Simulation summary

| crystal | symmetry | case | theory | result |
|---|---|---|---|---|
| MnCoPd2Ni8 | No. 2 | biaxially strained by +2.4% in the (001) plane, cell otherwise fixed | GGA-PBEsol | density of states within about 0.4 eV of the Fermi level 1.375 states/eV per atom; spin polarisation near the Fermi level -54.05 %; largest spin moment on one atom 3.429 μB; energy relative to the unstrained cell 18.88 meV/atom; mean in-plane stress, positive in tension 10.29 GPa |
| La2NiP | No. 62 | - | GGA-PBEsol | density of states within about 0.4 eV of the Fermi level 0.756 states/eV per atom; shear modulus (Hill average) 32.40 GPa; Young's modulus (Hill average) 84.49 GPa; Poisson's ratio (Hill average) 0.304; longitudinal speed of sound in a polycrystal 4.114 km/s; transverse speed of sound in a polycrystal 2.185 km/s |
| ZrNbCu2Sn4 | No. 8 | under 4 GPa pressure | HSE | density of states within about 0.4 eV of the Fermi level 0.241 states/eV per atom |
| Pt2Al | No. 62 | +1% isotropic strain within the (100) plane | r²SCAN | density of states within about 0.4 eV of the Fermi level 0.352 states/eV per atom; energy relative to the unstrained cell 3.016 meV/atom; mean in-plane stress, positive in tension 3.337 GPa |
| HfMn3Ga8 | No. 156 | - | r²SCAN | density of states within about 0.4 eV of the Fermi level 0.393 states/eV per atom; spin polarisation near the Fermi level -9.90 %; largest spin moment on one atom 3.969 μB |
| In5GaP2As4 | No. 99 | under 3 GPa pressure | r²SCAN | density of states within about 0.4 eV of the Fermi level 0.439 states/eV per atom |
| PdNi6Au3Sn2 | No. 164 | - | GGA-PBEsol | density of states within about 0.4 eV of the Fermi level 0.750 states/eV per atom |
| Cu5Co7 | P3m1 | - | DFT-LDA | density of states within about 0.4 eV of the Fermi level 0.962 states/eV per atom; spin polarisation near the Fermi level -48.20 %; largest spin moment on one atom 1.552 μB |